Computed values

amorphous InGaZnO4 generated with a cooling rate of 3 K/ps, Zn atom (with a share of the trapped electrons; neighbours O at 1.92, 2.09 and 2.11 Å; nearest metal Ga at 2.44 Å; 1.77 Å from the defect) at an O vacancy (charge 0; the missing O was bonded to 1 Ga and 2 Zn; nearest metals Ga at 1.4 Å, Zn at 1.8 Å, Zn at 1.9 Å, Ga at 2.9 Å and Ga at 3.0 Å) by DFT-r2SCAN (remark: a learned potential made the glass) -> gain of s electrons in the atom's sphere (relative to the same atom without the defect) 0.06